{"formula": "ClSeY", "sg": "Pmmn", "case": "gap: HSE06, wavelength: 589, thickness: 500", "xc": "r²SCAN+D4", "theoretical Kane energy EP of the lowest direct interband transition [eV]": 0.00}
{"formula": "MgNiPdSn", "sg": "F-43m", "xc": "PBEsol with the coupling to phonons", "linear specific heat coefficient [mJ/(mol K²)]": 5.74}
{"formula": "Dy2Ga2As (dysprosium gallium arsenide)", "sg": "R-3m", "xc": "PET-OMat, quasi-harmonic to first order (on a structure that the potential relaxed and DFT didn't)", "orientationally averaged coefficient of linear thermal expansion α at room temperature from a machine-learned interatomic potential [ppm/K]": 12.4, "mean Grüneisen constant at room temperature using a machine-learned force field": 1.46, "linear thermal expansion coefficient along the a axis at room temperature from a machine-learning potential [ppm/K]": 7.2, "MLIP-predicted axial thermal expansion coefficient αb at room temperature [ppm/K]": 7.2, "MLIP-predicted c-axis CTE at room temperature [ppm/K]": 22.6}
{"formula": "CsAlS2 (cesium aluminum sulfide)", "sg": "C2/c", "xc": "DD-r²SCANH with spin-orbit coupling", "Eg^dir − Eg (DD-r2SCANH) [eV]": 0.01}